Task: estimate the r2SCAN meta-GGA result for La2Cu2GeSn in P-6m2, hexagonal (remark: doubtful: the average over energy may be far from the value at the Fermi level itself, and can even change the other way).
Answer: electronic DOS in a window of about ±0.2 eV centered on the Fermi energy 0.367 states/eV per atom

Q: What does GAM give for HgZn8 in I4/mmm?
A: The frequency of the lowest Γ-point optical mode (negative values denote imaginary frequencies) is 76.95 cm-1.

Task: estimate the AM05 result for mercury sulfide in P42/mnm, tetragonal.
Answer: formation energy -0.3 eV per atom
Experiment gives HgS (phase not stated) a formation enthalpy of -58.2 kJ/mol (298 K).

Q: What does r2SCAN meta-GGA give for Ga5Al3Sb4As4 in Amm2, orthorhombic (+1.5% strain applied along the [100] axis)?
A: The unit-cell parameter a is 4.244 Å, the b lattice parameter is 16.71 Å, the unit-cell edge length c is 11.76 Å, the density ρ is 4.844 g cm⁻³, the nearest-neighbor distance averaged over all atoms is 2.535 Å and the shortest bond length from Sb to its first coordination sphere is 2.616 Å.

Task: estimate the LMBJ result for AlSiS3 in C2/m.
Answer: mh* (harmonic average over directions) 1.079 m_e

Task: estimate the vdW-DF-C09 result for Ca3Ti2O7 in I4/mmm (remark: doubtful: it includes the strain energy of another functional's geometry).
Answer: formation energy -3.4 eV per atom
Experiment gives Ca3Ti2O7 (Cmc21) a formation enthalpy of -4004 kJ/mol (298 K).

Task: estimate the SevenNet-l3i5 (machine-learned potential) result for NbRuIrCo in Pmmm.
Answer: shear modulus (VRH average) 65.66 GPa, Young's modulus (Voigt–Reuss–Hill average) 181.8 GPa, νH 0.385, longitudinal sound velocity vl (polycrystalline) 5.206 km/s, S-wave velocity of the polycrystalline material 2.253 km/s and θD from elastic constants 312.3 K

Q: What does GGA-PBEsol give for Mg2Sc2Ni in I4/mmm, tetragonal (remark: without LO-TO splitting)?
A: The highest phonon wavenumber at q = 0 (without LO–TO splitting) is 276 cm-1.

Q: What does HSE06 hybrid DFT give for Zn5S3Se2 in R-3m?
A: The volume is 17 A^3/atom.

Q: What does r2SCAN meta-GGA give for Ca3MgO4 in Cmmm, orthorhombic?
A: The frequency of the lowest Γ-point optical mode (negative values denote imaginary frequencies) is 135.1 cm-1, the average electronic part of the relative permittivity is 3.478 and the directionally averaged long-wavelength refractive index is 1.865.

Q: What does GW (G0W0 from PBEsol) give for zinc-blende BeS in F-43m (-1% biaxial strain in the (110) plane)?
A: The computed VBM–CBM gap is 4.3 eV.
In the lab, unstrained BeS (F-43m) shows a band gap of 5.5 eV.

Q: What does GGA-PBEsol give for CuSn2 in Pnnm, orthorhombic?
A: The volume is 22 A^3/atom.

Q: What does HISS give for tetragonal yttrium dicarbide (under biaxial strain of +1% in the (001) plane) (remark: without LO-TO splitting)?
A: The highest phonon wavenumber at q = 0 (without LO–TO splitting) is 1780 cm-1.

Task: estimate the PBEsol0 result for In5P4Sb in I-4, tetragonal.
Answer: computed VBM–CBM gap 1.6 eV

Task: estimate the DFT-LDA result for SbTaO4 in Cmc21, orthorhombic.
Answer: CBM effective mass 1.27 m_e

Task: estimate the optPBE-vdW result for Sr2Al3Ga5S14 in P1, triclinic.
Answer: CBM effective mass 0.37 m_e

Task: estimate the MS-B86bl result for SrPt2In2 in I4/mmm.
Answer: electronic DOS in a window of about ±0.2 eV centered on the Fermi energy 0.499 states/eV per atom

Q: What does DFT-LDA give for TiHfCAs in P63mc, hexagonal?
A: The electronic DOS in a window of about ±0.2 eV centered on the Fermi energy is 0.650 states/eV per atom.

Task: estimate the DD-r2SCANH result for Mg3CdZn4Se8 in P3m1, trigonal (at the lattice parameters of Mg3CdZn4S8).
Answer: computed VBM–CBM gap 3.1 eV

Q: What does LDA (VWN) give for NbNi2 in Immm, orthorhombic (under biaxial strain of +2.4% in the (001) plane)?
A: The electronic DOS in a window of about ±0.2 eV centered on the Fermi energy is 0.744 states/eV per atom and the mean magnitude of the group velocity on the Fermi surface is 3.526 10⁵ m/s.

Q: What does EAM (force field) give for Ta2W2Mo in I4mm, tetragonal (+2% strain applied along the [100] axis)?
A: The frequency of the lowest Γ-point optical mode (negative values denote imaginary frequencies) is 91.44 cm-1.

Task: estimate the HISS result for Cd3SnS3Se in R3m, rhombohedral (remark: doubtful).
Answer: computed VBM–CBM gap 0.7 eV

Task: estimate the HSE06 hybrid DFT result for SrMg2Sn2 in I4/mmm.
Answer: computed VBM–CBM gap 0.0 eV

Q: What does PET-OMAD-S (machine-learned potential) give for MgZn2O3 in P-3m1, trigonal?
A: The volume is 10 A^3/atom.